[r2SCAN+rVV10] cluster of 5 Ta atoms on the bare RuAl(110) surface, most stable configuration found, no reaction with the surface (remark: this method missed its lab check; the program warned about an electronic state; the slab's magnetism may be an artefact): energy gain per atom on clustering of isolated adatoms (positive if clustering is favourable) = 0.03 eV, ΔE for detaching one adatom to infinite separation on the surface = 0.33 eV, energy per metal atom referenced to the bulk phase of the metal = 0.73 eV, E_b/n relative to isolated gas-phase atoms (positive = bound) = 7.57 eV, fragmentation energy into adsorbed clusters of 3 and 2 atoms = 0.94 eV
[HSE06+D3(BJ)//r2SCAN+rVV10] a 2-atom Ta cluster on Si(111), with one H on each top Si atom, lowest form found, including any reaction with the surface (remark: the same calculation in r2SCAN+rVV10 missed its lab check; it reacts with the surface, and a lower structure may well be missing): energy gain per atom on clustering of isolated adatoms (positive if clustering is favourable) = 0.66 eV